First-principles data

Task: estimate the HSE result for Ta4GaZnC2 [P-6m2].
Answer: N(E) within ~0.2 eV of EF 0.304 states/eV per atom

Task: estimate the r²SCAN result for InScGe₂O₇ [C2, #5].
Answer: ε(0) 13.5

Q: What does SevenNet-l3i5 (machine-learned potential) give for Sn6S5Se [C2/m]?
A: The atomic volume is 25.4 A^3/atom.

Q: What does r²SCAN give for Cd₂Mg₃S₃Se₂ [Imm2, #44]?
A: The formation enthalpy is -1.27 eV/atom.

Q: What does HSE give for RbKBaSnI6 [R3]?
A: The atomic volume is 50.7 A^3/atom.

Q: What does SCAN give for ordered Sn₀.₁Si₀.₃Ge₀.₆ [Cm, #8] (remark: doubtful: it includes the strain energy of another functional's geometry)?
A: The formation enthalpy is 0.06 eV/atom.

Task: estimate the LDA result for ordered GaP₀.₈Sb₀.₂ [Imm2, #44].
Answer: lowest zone-center optical phonon frequency (negative if imaginary) 55.26 cm-1

Task: estimate the SCAN result for CSi₃ [P3̄m1, #164].
Answer: N(E) within ~0.2 eV of EF 0.153 states/eV per atom